Formula & Symmetry & Theory & Result \\
\hline
ScAl3N4 & Cm & r2SCAN + spin-orbit coupling & hole-band spin splitting 3 meV; energy separation of the spin-split conduction bands 0.00 meV \\
NaCa2AtO6 & P21/c & r2SCAN + spin-orbit coupling & hole-band spin splitting 0.00 meV; coefficient α of the SOC-induced valence-band spin splitting 0.00 eV Å; energy separation of the spin-split conduction bands 0.00 meV; linear spin-splitting coefficient of the conduction band 0.00 eV Å \\
CsRb3S2 & P-4m2 & r2SCAN + spin-orbit coupling & hole-band spin splitting 0.00 meV; coefficient α of the SOC-induced valence-band spin splitting 0.05 eV Å; energy separation of the spin-split conduction bands 0.00 meV \\
CaZn(TeO3)2 & C2/c & r2SCAN + spin-orbit coupling & hole-band spin splitting 0.00 meV; coefficient α of the SOC-induced valence-band spin splitting 0.00 eV Å; energy separation of the spin-split conduction bands 0.00 meV; linear spin-splitting coefficient of the conduction band 0.00 eV Å \\
CsIn3Cl8 & P-3m1 & r2SCAN + spin-orbit coupling & hole-band spin splitting 0.00 meV; coefficient α of the SOC-induced valence-band spin splitting 0.00 eV Å; energy separation of the spin-split conduction bands 0.00 meV; linear spin-splitting coefficient of the conduction band 0.00 eV Å \\
C5H4N2O7U & P21/c & r2SCAN + spin-orbit coupling & hole-band spin splitting 0.00 meV; coefficient α of the SOC-induced valence-band spin splitting 0.00 eV Å; energy separation of the spin-split conduction bands 0.00 meV; linear spin-splitting coefficient of the conduction band 0.00 eV Å \\
C18H14ClNO2 & P21 & r2SCAN + spin-orbit coupling & hole-band spin splitting 1 meV; energy separation of the spin-split conduction bands 0.00 meV \\
Na6ZnCl8 & Fm-3m & r2SCAN + spin-orbit coupling & hole-band spin splitting 0.00 meV; coefficient α of the SOC-induced valence-band spin splitting 0.00 eV Å; energy separation of the spin-split conduction bands 0.00 meV; linear spin-splitting coefficient of the conduction band 0.00 eV Å \\
niobium dioxyfluoride (NbO2F) & Amm2 & r2SCAN + spin-orbit coupling & hole-band spin splitting 1 meV; energy separation of the spin-split conduction bands 0.00 meV; linear spin-splitting coefficient of the conduction band 0.18 eV Å \\
CsCaYBr6 & P-31c & r2SCAN + spin-orbit coupling & hole-band spin splitting 0.00 meV; coefficient α of the SOC-induced valence-band spin splitting 0.00 eV Å; energy separation of the spin-split conduction bands 0.00 meV; linear spin-splitting coefficient of the conduction band 0.00 eV Å \\
CsLaIn2Br6 & R3 & r2SCAN + spin-orbit coupling & hole-band spin splitting 18 meV; coefficient α of the SOC-induced valence-band spin splitting 0.12 eV Å; energy separation of the spin-split conduction bands 27 meV \\
C4H3N3O4Zn & Pca21 & r2SCAN + spin-orbit coupling & hole-band spin splitting 0.00 meV; energy separation of the spin-split conduction bands 0.00 meV \\
La2P3N7 & C2/c & r2SCAN + spin-orbit coupling & hole-band spin splitting 0.00 meV; coefficient α of the SOC-induced valence-band spin splitting 0.00 eV Å; energy separation of the spin-split conduction bands 0.00 meV; linear spin-splitting coefficient of the conduction band 0.00 eV Å \\
LiAsBr4 & C2/c & r2SCAN + spin-orbit coupling & hole-band spin splitting 0.00 meV; coefficient α of the SOC-induced valence-band spin splitting 0.00 eV Å; energy separation of the spin-split conduction bands 0.00 meV; linear spin-splitting coefficient of the conduction band 0.00 eV Å \\
Li3Tl3MgCl8 & R-3m & r2SCAN + spin-orbit coupling & hole-band spin splitting 0.00 meV; coefficient α of the SOC-induced valence-band spin splitting 0.00 eV Å; energy separation of the spin-split conduction bands 0.00 meV; linear spin-splitting coefficient of the conduction band 0.00 eV Å \\
CuIrS2 & P21/m & r2SCAN + spin-orbit coupling & hole-band spin splitting 0.00 meV; coefficient α of the SOC-induced valence-band spin splitting 0.00 eV Å; energy separation of the spin-split conduction bands 0.00 meV; linear spin-splitting coefficient of the conduction band 0.00 eV Å \\
Ca5GeSb2 & Pnma & r2SCAN + spin-orbit coupling & hole-band spin splitting 0.00 meV; coefficient α of the SOC-induced valence-band spin splitting 0.00 eV Å; energy separation of the spin-split conduction bands 0.00 meV; linear spin-splitting coefficient of the conduction band 0.00 eV Å \\
Bi4(P2Se6)3 & P21/c & r2SCAN + spin-orbit coupling & hole-band spin splitting 0.00 meV; coefficient α of the SOC-induced valence-band spin splitting 0.00 eV Å; energy separation of the spin-split conduction bands 0.00 meV; linear spin-splitting coefficient of the conduction band 0.00 eV Å \\
CaY4S7 & Cm & r2SCAN + spin-orbit coupling & hole-band spin splitting 0.00 meV; energy separation of the spin-split conduction bands 0.00 meV \\
Ca2Ge(PO4)2·2H2O & P-1 & r2SCAN + spin-orbit coupling & hole-band spin splitting 0.00 meV; coefficient α of the SOC-induced valence-band spin splitting 0.00 eV Å; energy separation of the spin-split conduction bands 0.00 meV; linear spin-splitting coefficient of the conduction band 0.00 eV Å \\
MgZn2TeO6 & C2/c & r2SCAN + spin-orbit coupling & hole-band spin splitting 0.00 meV; coefficient α of the SOC-induced valence-band spin splitting 0.00 eV Å; energy separation of the spin-split conduction bands 0.00 meV; linear spin-splitting coefficient of the conduction band 0.00 eV Å \\
Rb2Li14Pd3O14 & Immm & r2SCAN + spin-orbit coupling & hole-band spin splitting 0.00 meV; coefficient α of the SOC-induced valence-band spin splitting 0.00 eV Å; energy separation of the spin-split conduction bands 0.00 meV; linear spin-splitting coefficient of the conduction band 0.00 eV Å \\
RhSi3P3 & P1 & r2SCAN + spin-orbit coupling & hole-band spin splitting 5 meV; energy separation of the spin-split conduction bands 10 meV \\
Mg2RhO2(BO3) & Pbam & r2SCAN + spin-orbit coupling & hole-band spin splitting 0.00 meV; coefficient α of the SOC-induced valence-band spin splitting 0.00 eV Å; energy separation of the spin-split conduction bands 0.00 meV; linear spin-splitting coefficient of the conduction band 0.00 eV Å \\